Simulation summary

BaSn(AsO4)2 in C2/m, (001)-oriented surface, top layer a half-occupied layer of Ba, then O
functional: DFT-r2SCAN
outer atoms move out from slab middle (Ba): -0.34 Å

alpha-quartz SiO2, Si-site vacancy neighboring a Hf dopant on a Si site
functional: DFT-HSE06
remark: the host may rearrange around Hf_Si–v_Si(-1); Hf_Si–v_Si can rearrange into a lower defect
net spin moment (charge -1): 1 μB

stannite Ag2CdGeSe4 in I-42m, (001) surface, ending in half a plane of Ag over 2 Se
functional: r2SCAN+rVV10
calculated gap at face: 0.28 eV

RbBaMnO4 in Pnma, (210)-oriented surface, top layer O, then O
functional: r2SCAN+U
surface energy: 0.49 J/m2

AgCu2NbSe4 in P-42m
functional: r2SCAN+rVV10 with HSE06 band edges
remark: only lower bounds
p type limit above valence band: 0.02 eV
n type limit below conduction band: 0.64 eV

K3ZnH5 in I4/mcm, (101)-oriented surface, top layer a half-occupied layer of H, then H and K
functional: DFT-r2SCAN
outer atoms move out from slab middle (H): -0.19 Å

Ag2Al2TeSe3 in C2, F dopant on a Te site
functional: r2SCAN+rVV10 with HSE06 band edges
emission width at 300 K (electron capture at charge 0): 0.34 eV

Na2CaP2O7 in P-1, (011)-oriented surface, top layer Ca, then 2 O, from the bulk band edges
functional: DFT-HSE06
ionization energy: 6.57 eV